First-principles data

Calculations on BaMgYTaO6 (space group F-43m) with hybrid DFT (HSE06) yield a computed smallest direct gap of 4.546 eV.